Simulation summary

| formula | system | method | remark | result |
|---|---|---|---|---|
| gaseous IrMe(CO) | name: carbonyl(methyl)iridium | binary-encounter-Bethe (BEB) theory on G0W0 levels//ωB97X-D3(BJ) | not checked against measurements | peak total electron-impact ionisation cross-section 14.4 Å²; electron kinetic energy at the ionisation cross-section peak (E_peak) 72 eV |
| gaseous MoH(CO)4 | name: tetracarbonylhydridomolybdenum | binary-encounter-Bethe (BEB) theory on G0W0 levels//ωB97X-D3(BJ) | not checked against measurements | peak total electron-impact ionisation cross-section 18.7 Å²; electron kinetic energy at the ionisation cross-section peak (E_peak) 84 eV |
| gaseous SiH2(OMe2) | name: (dimethyl ether)dihydridosilicon | binary-encounter-Bethe (BEB) theory on Hartree-Fock orbitals with an ωB97M-V threshold | this method missed its lab check | peak total electron-impact ionisation cross-section 11.7 Å² |
| gaseous Nb(vinyl)Cl4 | name: tetrachloro(vinyl)niobium | binary-encounter-Bethe (BEB) theory on G0W0 levels//ωB97X-D3(BJ) | not checked against measurements | peak total electron-impact ionisation cross-section 23.5 Å²; electron kinetic energy at the ionisation cross-section peak (E_peak) 69 eV |